First-principles data

## tetragonal CsRbF4 (I41/amd, No. 141)
HSE results
calculated band gap E_g: 0.77 eV

## hexagonal Co3N, -1% biaxial strain in the (11-20) plane
HSE results
D(E) averaged from about 0.2 eV below to about 0.2 eV above E_F: 0.098 states/eV per atom
spin polarisation near the Fermi level: 28.65 %
largest single-site spin moment (m_max): 1.470 Bohr magnetons

## triclinic Rh4BiP3S4 (P1, No. 1), P1 order with 42% unlike pairs
LAK results
m_e*: 1.43 m₀

## tetragonal InMn2Rh3 (P4/mmm, No. 123), +0.8% uniaxial strain along [001]
LAK results
volume per atom: 15.8 A^3/atom

## monoclinic Ga3PAs2 (C2/m, No. 12), C2/m order with 50% unlike pairs
HSE results
D(E) averaged from about 0.4 eV below to about 0.4 eV above E_F: 0.378 states/eV per atom

## orthorhombic YNi2B2 (Fddd, No. 70), -1% uniaxial strain along [001]
r²SCAN results
longest center-to-vertex distance in the Y coordination polyhedron: 3.548 angstrom
mean transverse normal strain: 0.410 %

## rhombohedral Sc3C2 (R-3m, No. 166), at 10 GPa
revTPSS results
D(E) averaged from about 0.2 eV below to about 0.2 eV above E_F: 0.479 states/eV per atom

## trigonal Pt5SSe4Te5 (P3m1, No. 156)
HSE06+D3(BJ) results
remark: doubtful: it includes the strain energy of another functional's geometry
enthalpy of formation: -0.44 eV/atom

## monoclinic Al2TeS4 (C2/m, No. 12), +3% shear strain between [010] and [100]
HSE06+D3 results
calculated band gap E_g: 2.48 eV

## trigonal Ag2ClI (P3m1, No. 156)
GFN1-xTB (tight binding) results
m_e*: 0.69 m₀

## Ca8Pd6CuAg (Fmm2)
r²SCAN results
D(E) averaged from about 0.4 eV below to about 0.4 eV above E_F: 0.345 states/eV per atom

## orthorhombic TaNbIr (Fmmm, No. 69)
HSE results
D(E) averaged from about 0.2 eV below to about 0.2 eV above E_F: 0.655 states/eV per atom

## cubic ZrPdAuIn (F-43m, No. 216), -2% biaxial strain in the (111) plane
DFT-LDA results
calculated band gap E_g: 0.00 eV

## tetragonal Ta5VAu2 (P-4m2, No. 115)
MACE-MPA-0 (machine-learned potential) results
volume per atom: 16.9 A^3/atom

## rhombohedral Re3HfS4Te4 (R3m, No. 160)
MACE-MPA-0 (machine-learned potential) results
Hill shear modulus: 24.88 GPa
polycrystalline Young's modulus (Hill): 65.57 GPa
C11: 114.3 GPa
C12: 49.00 GPa
C13: 35.91 GPa
C33: 81.63 GPa

## tetragonal Sn4ZnTe5 (I4, No. 79)
GGA-PBEsol results
volumetric mass density: 6.678 g cm⁻³
nearest-neighbor distance averaged over all atoms: 2.922 angstrom
unit-cell parameter a: 9.688 angstrom
c-axis lattice parameter: 6.243 angstrom
mean distance between the zinc site and the 6 closest atoms: 2.971 angstrom